First-principles data

crystal & symmetry & system & method & remark & result \\
\hline
Mo2C & Pbcn & Sc migration by the vacancy mechanism, on Mo's site, paired with a vacancy of Mo, axes a < c < b & RPBE on r2SCAN geometries & the same calculation in r2SCAN missed its lab check & activation energy of diffusion at a fixed vacancy concentration 2.55 eV \\
Ni & Fm-3m & interstitial phosphorus (P_i) diffusion, ferromagnetic, PH3 and H2 partial pressures of 1 bar each, assuming a dilute solution and no compound formation & RPBE + harmonic transition-state theory & not checked against measurements & log₁₀ of the permeability Φ (atoms m⁻¹ s⁻¹) at 100 °C -5.8; log₁₀ of the permeability Φ (atoms m⁻¹ s⁻¹) at 400 °C 7.4; log₁₀ of the permeability Φ (atoms m⁻¹ s⁻¹) at 800 °C 13.7 \\
SiHCl3 adsorbed on Si-terminated tetragonal WSi2(112) precovered with 9.6 CO per nm² & - & 1.24 nm² cell & rev-vdW-DF2 & the surface itself rearranges; the layer rearranges into a lower form than its reference; the layer has a lower arrangement that the search missed; the search may have missed a lower arrangement of the layer; may include a further rebuilding of the surface; the layer is metastable & sum of net atomic Bader charges over the adsorbate 0.06 e; ΔΦ (after minus before adsorption) -0.48 eV; highest harmonic vibrational frequency of the adsorbate 2241 cm^-1 \\
La-doped polar orthorhombic Hf0.25Zr0.75O2 (Pca2₁) with La on 6.25% of cation sites and charge-compensating vacancies on 1.56% of O sites & - & fully relaxed, single Zr23Hf7La2O63 SQS & r2SCAN & not checked against measurements & computed VBM–CBM gap (counting any defect levels) 4.0 eV \\